Calculated properties

## ZnO [P63mc]
hybrid DFT (HSE06) results
volume: 11.9 Å3/atom

## Ag4Pt [R-3m, rhombohedral]
BEEF-vdW results
volume: 17.8 Å3/atom

## CdZn4O5 [Immm]
MACE-MPA-0 (machine-learned potential) results
volume: 10.9 Å3/atom

## Pb5Si4C3 [Pm, monoclinic]
PET-OMat-S (machine-learned potential) results
volume: 24.1 Å3/atom